Computed values

Formula & Space group & Functional & Mean Bader basin volume (Zr) [Å³] & Mean Bader basin volume (Pd) [Å³] & Mean Bader basin volume (Pt) [Å³] & Mean Bader basin volume (Ga) [Å³] & Mean Bader basin volume (Al) [Å³] \\
\hline
Zr3PdPt2Ga2Al & Amm2 & r²SCAN & 13.7 & 23.2 & 26.4 & 16.2 & 8.9 \\